FHfN2Sc (space group P-6m2)
functional: PBE
D(E) averaged from about 0.2 eV below to about 0.2 eV above EF: 0.297 states/eV per atom

Ag3Cu3Sn2 (space group Pmm2), -1.5% biaxial strain in (001), no Poisson relaxation
functional: LDA
D(E) averaged from about 0.2 eV below to about 0.2 eV above EF: 0.263 states/eV per atom
elastic strain energy: 5.994 meV atom⁻¹
mean in-plane stress (negative in compression): -4.219 GPa

VS2 (vanadium disulfide) (space group P-3m1)
functional: PBE+D3(BJ)
D(E) averaged from about 0.2 eV below to about 0.2 eV above EF: 0.684 states/eV per atom
average vF: 3.406 10⁵ m/s

Sn (tin) (space group Ia-3)
functional: PBE
D(E) averaged from about 0.2 eV below to about 0.2 eV above EF: 0.278 states/eV per atom
energy relative to the diamond cubic phase: 81.91 meV atom⁻¹

LiNaNbO2 (space group P3m1)
functional: PBE
D(E) averaged from about 0.2 eV below to about 0.2 eV above EF: 0.356 states/eV per atom

Au2La (space group P6/mmm)
functional: WC
D(E) averaged from about 0.2 eV below to about 0.2 eV above EF: 0.799 states/eV per atom
average vF: 4.581 10⁵ m/s

MoN (molybdenum mononitride) (space group P6_3/mmc), ε_[0001] = -4.5%, uniaxial
functional: PBEsol
D(E) averaged from about 0.2 eV below to about 0.2 eV above EF: 0.398 states/eV per atom

Ni3Pt3Sn2 (space group P-4m2)
functional: LDA
remark: doubtful
D(E) averaged from about 0.2 eV below to about 0.2 eV above EF: 0.385 states/eV per atom

Co2TiV (space group Pmm2), +1.2% (001) biaxial strain
functional: LDA
D(E) averaged from about 0.2 eV below to about 0.2 eV above EF: 1.354 states/eV per atom
average vF: 2.312 10⁵ m/s

Tl3RuF6 (space group Fm-3m)
functional: LDA
D(E) averaged from about 0.2 eV below to about 0.2 eV above EF: 0.747 states/eV per atom
spin polarisation in the vicinity of the Fermi level: -99.93 %
largest single-site spin moment (m_max): 0.624 μB

fluorite-type platinum dialuminide (space group Fm-3m)
functional: WC
D(E) averaged from about 0.2 eV below to about 0.2 eV above EF: 0.398 states/eV per atom
average vF: 9.911 10⁵ m/s

CGe4Pb2Si3 (space group R3m), at p = 4.5 GPa
functional: r2SCAN+rVV10
D(E) averaged from about 0.2 eV below to about 0.2 eV above EF: 0.217 states/eV per atom

AsBrCr (space group P-6m2), fixed MoAsBr cell
functional: PBEsol
D(E) averaged from about 0.2 eV below to about 0.2 eV above EF: 1.014 states/eV per atom
spin polarisation in the vicinity of the Fermi level: 1.64 %
largest single-site spin moment (m_max): 3.072 μB

N3TaTi2 (space group R32)
functional: PBE
D(E) averaged from about 0.2 eV below to about 0.2 eV above EF: 0.765 states/eV per atom

TaTi3Si4 (space group Pmmm), -2.4% biaxial strain in the (100) plane
functional: PBEsol
D(E) averaged from about 0.2 eV below to about 0.2 eV above EF: 0.579 states/eV per atom

InLaRh (space group P-62m)
functional: PBEsol
D(E) averaged from about 0.2 eV below to about 0.2 eV above EF: 0.791 states/eV per atom